Q: What does ωB97M-V//PBE0-D3(BJ) give for the gas-phase reaction InCl2(NEtMe) → InHCl2 + MeN=CHMe (remark: not checked against measurements)?
A: The reaction enthalpy at 298 K is 74.4 kJ mol⁻¹, the ΔrG (298 K, 1 bar) is 24 kJ mol⁻¹, the ΔrG (500 K, 1 bar) is -13 kJ mol⁻¹ and the ΔrG (700 K, 1 bar) is -51 kJ mol⁻¹.

Q: What does CCSD(T)//ωB97X-D3(BJ) give for the gas-phase abstraction RuCl4 + H → RuCl3 + HCl (remark: the same calculation in ωB97M-V missed its lab check on transition metals' reaction enthalpies; a ground state's spin is unsure)?
A: The enthalpy of reaction at 298 K is -202.9 kJ mol⁻¹.

Q: What does ωB97M(2)//PBE0-D3(BJ) give for the gas-phase reaction CH2F2 → CH2F + F (remark: not checked against measurements)?
A: The reaction enthalpy at 298 K is 496.0 kJ mol⁻¹.

Q: What does PBE0-D3(BJ) give for the gas-phase reaction Rh(EtCp)(chd) + H2 → RhH(chd) + EtCpH (chd: 1,3-cyclohexadiene) (remark: not checked against measurements)?
A: The reaction enthalpy at 298 K is 237.1 kJ mol⁻¹ and the reaction entropy ΔSr (298 K, 1 bar) is 84 J/(mol K).

Q: What does r²SCAN-D4//PBE0-D3(BJ) give for the gas-phase reaction CH3C(CH2)NC(CH3)NC(CH3)CH3 → CH3C(CH3)NC(CH3)NH + CH2CCH2 (remark: not checked against measurements)?
A: The reaction enthalpy at 298 K is 142.5 kJ mol⁻¹.

Task: estimate the r²SCAN-D4//ωB97X-D3(BJ) result for the gas-phase reaction Al(CH3CH(CH3)O)(CH3)2 + SiH3OSiOSiH3 → Al(Si(CH3)(OSiH3)2)(CH3CH(CH3)O)(CH3) (second reactant: a molecular model of a twofold Si, which is a silylene; surface modeled: silica) (remark: not checked against measurements; the new group bends back onto the metal, which a surface may not allow).
Answer: enthalpy of reaction at 298 K -150.1 kJ mol⁻¹

Q: What does PBE0-D3(BJ)//ωB97X-D3(BJ) give for the insertion reaction SiH₂I₂ + SiH₂ → SiH₂ISiH₂I in the gas phase?
A: The enthalpy of reaction at 298 K is -255.6 kJ mol⁻¹.

Q: What does r²SCAN-D4//PBE0-D3(BJ) give for the gas-phase reaction HN(CH3)2 → CH3NHCH2 + H (remark: not checked against measurements)?
A: The reaction enthalpy at 298 K is 364.4 kJ mol⁻¹.

Task: estimate the PW6B95-D3(BJ)//ωB97X-D3(BJ) result for the gas-phase reaction CH3CH2SH + Si(CH3)(OSiH3)3 → CH4 + Si(OSiH3)3(SCH2CH3) (second reactant: a molecular model of a methyl; surface modeled: a low-k organosilicate) (remark: not checked against measurements).
Answer: enthalpy of reaction at 298 K -56.2 kJ mol⁻¹

Task: estimate the PW6B95-D3(BJ)//ωB97X-D3(BJ) result for the gas-phase protolysis RuCp2 + CH3OH → Ru(CH3O)Cp + CpH (remark: the same calculation in ωB97M-V missed its lab check on transition metals' reaction enthalpies).
Answer: enthalpy of reaction at 298 K 258.2 kJ mol⁻¹

Q: What does PBE0-D3(BJ) give for the gas-phase reaction ZnMe(iBu) → ZnHMe + Me2C=CH2 (remark: not checked against measurements)?
A: The reaction enthalpy at 298 K is 95.6 kJ mol⁻¹ and the reaction entropy ΔSr (298 K, 1 bar) is 142 J/(mol K).

Task: estimate the PBE0-D3(BJ) result for the gas-phase reaction Ta((CH3)3CN)(N(CH3)2)3 → Ta(N(CH3)2)3 + (CH3)3CN (remark: not checked against measurements; a species has a lower, rearranged form).
Answer: reaction enthalpy at 298 K 585.5 kJ mol⁻¹ and reaction entropy ΔS at T = 298 K and p = 1 bar 199 J/(mol K)

Q: What does CCSD(T)//PBE0-D3(BJ) give for the gas-phase reaction GaMe3 + H2O → GaMe2(OH) + CH4 (remark: not checked against measurements)?
A: The reaction enthalpy at 298 K is -85.5 kJ mol⁻¹.

Q: What does CCSD(T)//ωB97X-D3(BJ) give for the silyl-transfer reaction Ir(CH₂CHCH₂)(CO)₃ + Si₂H₆ → Ir(SiH₃)(CO)₃ + SiH₃CH₂CHCH₂ in the gas phase (remark: not checked against measurements)?
A: The enthalpy of reaction at 298 K is -13.8 kJ mol⁻¹.

Task: estimate the RPBE//PBE0-D3(BJ) result for the gas-phase reaction EtCpH → cyclo[C(CH2)CH2CHCHCH] + CH3 (EtCpH: 1-ethylcyclopentadiene).
Answer: reaction enthalpy at 298 K 242.9 kJ mol⁻¹

Q: What does optB88-vdW//PBE0-D3(BJ) give for the gas-phase reaction Al(C2H5)2Cl → AlH(C2H5)Cl + C2H4 (remark: the same calculation in ωB97M-V missed its lab check)?
A: The reaction enthalpy at 298 K is 114.4 kJ mol⁻¹.